Simulation summary

| compound | symmetry | case | method | remark | result |
|---|---|---|---|---|---|
| gas-phase reaction SnH3(NEt2) → SnH2(NEt2) + H | - | - | PBE0-D3(BJ) | - | ΔH_diss(298 K) of the bond 281.8 kJ/mol; molar reaction entropy Δ_rS_m at 298 K and 1 bar 115 J/(mol K) |
| formation of Al(N(CH3)2)* and H* from AlH(N(CH3)2)* on the (110) face of molybdenum | - | - | harmonic transition-state theory on optB88-vdW//rev-vdW-DF2 | the same calculation in rev-vdW-DF2 missed its lab check on barriers; a bond is so stretched that an adsorbate may be little more than its pieces | log10 k_fwd (s⁻¹) at 200 °C 12.8; log10 k_fwd (s⁻¹) at 300 °C 12.9; log10 k_fwd (s⁻¹) at 400 °C 12.9 |
| SiO2(101) surface (α-cristobalite) bearing 4.9 OH/nm² as single silanols | - | reaction O-Sn(NMe2)3* + H → O-Sn(NMe2)2* + HNMe2 (ligand's removal by a hydrogen atom; following O-H* + Sn(NMe2)4 → O-Sn(NMe2)3* + HNMe2; the grafted Sn is bonded to one O of the surface), 1.63 nm² cell | r²SCAN+rVV10 | - | ZPE correction to the transition state energy, referenced to the separated reactants 0.07 eV; zero-point energy correction to the reaction energy from the separated reactants to the separated products 0.28 eV |
| gaseous benzotriazole | - | C atom (bonded to H and 2 C; C-C 1.38 to 1.41 Å; the lower in binding energy of 2 such), isolated molecule | r²SCAN ΔSCF on r²SCAN+rVV10 geometries | - | C 1s binding energy (referenced to the vacuum level, calibrated to one measured line) 290.48 eV; C 1s BE shift from C with 4 bonded H neighbors in CH4 vapor -0.36 eV; initial-state C 1s chemical shift referenced to C bonded to 4 H atoms in the free CH4 molecule 1.08 eV; C 1s final-state shift (screening part only) vs. C bonded to 4 H in CH4(g) -1.44 eV |
| O-covered NiAl(110) at a coverage of 4.3 O atoms/nm², starting from the clean surface | - | reaction O(g) → O(surface), 0.92 nm² cell | r²SCAN+rVV10 | this method missed its lab check | integral reaction energy at this coverage, averaged from zero coverage -6.50 eV |
| polar orthorhombic (Pca21) ZrO2 with Si on 6.25% of the cation sites | - | (111) film at -1% biaxial strain, one quasi-random Zr30Si2O64 cell, single domain, axis 1 the long one and 3 along the polarization as counted from fluorite | r²SCAN+rVV10 | not checked against measurements | elastic stiffness constant C11 326 GPa; elastic stiffness constant C22 378 GPa; elastic stiffness constant C33 384 GPa; elastic stiffness constant C23 135 GPa; elastic stiffness constant C13 112 GPa; elastic stiffness constant C12 130 GPa |
| cyclo[CCH2CH2CHCHCHCH2CH] adsorbed on Al-terminated θ-CuAl2(001) | - | - | rev-vdW-DF2 | - | nearest-neighbour C_ads–Al_surf distance 2.01 Å; d_max(C-C) within the adsorbate 1.55 Å |
| melt-quenched amorphous InGaZnO4 (quench rate 270 K/ps) | - | Ga atom (bonded to 4 O; 3.52 Å from the defect) at an O vacancy holding one H (charge -1; as H on metal; the missing O was bonded to 1 In, 1 Ga and 2 Zn; nearest metals Zn at 1.7 Å, Zn at 1.8 Å, Ga at 1.8 Å, In at 2.6 Å and Zn at 3.3 Å) | r2SCAN meta-GGA | such values missed their lab check; a learned potential made the glass; it may ionize in a larger cell; metals trap two of the electrons, and in HSE06 such forms are almost never as stable as charge +1 | ⁷¹Ga quadrupole coupling C_Q (eQV_zz/h) 13.6 MHz; EFG asymmetry parameter η 0.57 |
| Mg-Cu-In compound MgCu4In | F-43m | (110) top surface, current along [1-10], single crystal with fully diffuse surfaces | r²SCAN + a Boltzmann size-effect model | not checked against measurements; its bulk resistivity comes from a calculation that missed its lab check | line resistivity at 295 K (5 nm CD, aspect ratio 1) 22.8 μΩ-cm; line resistivity at 295 K (10 nm CD, aspect ratio 1) 16.0 μΩ-cm; line resistivity at 295 K (20 nm CD, aspect ratio 1) 12.5 μΩ-cm |
| monoclinic (P21/c) HfO2 with Ba on 3.12% of the cation sites and compensating vacancies on 1.56% of the O sites | - | clamped to the polar phase's (001) plane at 0% biaxial strain, in its own lowest orientation, one quasi-random Hf31BaO63 cell | r²SCAN+rVV10 | not checked against measurements | ε_r^S (static, mean) 17.6; out-of-plane static permittivity at fixed strain, long axis along the film normal and twofold axis in plane 15.1; direction-averaged optical permittivity 4.60; lowest principal clamped static permittivity ε^S 14.6; intermediate principal value of the clamped static dielectric tensor 19.0; ε_max^S (static, largest principal value) 19.1 |
| electron-impact ion-pair formation from gas-phase ScFCl2 giving ScCl2⁺ and F⁻ | - | - | CCSD(T)//ωB97X-D3(BJ) | not checked against measurements | thermodynamic threshold energy at 0 K 10.65 eV |
| RP Sr4Ti3O10 | - | stress-free, space group Cmce, the ideal Ruddlesden-Popper cell's axes a ≤ b | DFT (PBEsol) | the same calculation in r2SCAN+rVV10 missed its lab check; the soft mode is very sensitive to the pseudopotentials | soft-mode frequency ω_s in the a direction 41 cm⁻¹; ω_soft (E ∥ b) 41 cm⁻¹; soft-mode frequency along the c axis 175 cm⁻¹; Δε_soft/ε_ion along a 0.48; soft-mode dielectric strength normalised to the sum over all polar phonons (E ∥ b) 0.48; relative weight of the soft mode in the phonon part of the permittivity (E ∥ c) 0.32 |